When InPt₂Mg [P4/mmm] (with the lattice vectors of MgNi₂In) is calculated with WC, the density of states within about 0.2 eV of the Fermi energy is 0.385 states/eV per atom and the average vF is 7.743 10⁵ m/s.
When Ag₅Pt [P4/mmm] is calculated with LDA, the density of states within about 0.2 eV of the Fermi energy is 0.354 states/eV per atom.
We ran PBEsol on Zn₂Ti₃Ge [P4/mmm] and found that its density of states within about 0.2 eV of the Fermi energy is 0.921 states/eV per atom, its DOS spin polarization near EF is -2.15 %, its VRH shear modulus G is 47.39 GPa, its Young's modulus E in the Hill approximation is 126.2 GPa, its elastic stiffness constant C11 is 177.7 GPa and its elastic stiffness constant C12 is 99.81 GPa.
When AlGaNSb [Pmc2₁] is calculated with TASK, the density of states within about 0.2 eV of the Fermi energy is 0.143 states/eV per atom.
When Sc2ZrZn [P4mm] is calculated with r2SCAN+SOC, the density of states within about 0.2 eV of the Fermi energy is 1.121 states/eV per atom and the average vF is 1.834 10⁵ m/s.
When Cu₂AgPd₃ [P4/mmm] is calculated with LDA, the density of states within about 0.2 eV of the Fermi energy is 0.896 states/eV per atom.
We ran r²SCAN on δ-Al3Ni2 [P-3m1] (-1% uniaxial strain along [11-20]) and found that its density of states within about 0.2 eV of the Fermi energy is 0.233 states/eV per atom, its strain energy is 0.985 meV atom⁻¹ and its uniaxial stress (tension positive) is -2.360 GPa.
We ran LDA on ZrN [P-62m] (+2.4% biaxial strain in the (0001) plane, other dimensions held) and found that its density of states within about 0.2 eV of the Fermi energy is 0.707 states/eV per atom.
We ran LDA on Hf2WAl3 [R-3m] and found that its density of states within about 0.2 eV of the Fermi energy is 0.671 states/eV per atom.
We ran rev-vdW-DF2 on Sn₂PtCdO₆ [Cmmm] (pressure: 3 GPa) and found that its density of states within about 0.2 eV of the Fermi energy is 0.077 states/eV per atom.
When GePbSi2C3Sn [Cm] is calculated with LDA, the density of states within about 0.2 eV of the Fermi energy is 0.089 states/eV per atom.
When WNbC2 [Pmm2] (on the lattice of WMoC2) is calculated with r2SCAN-L, the density of states within about 0.2 eV of the Fermi energy is 0.605 states/eV per atom and the average vF is 3.787 10⁵ m/s.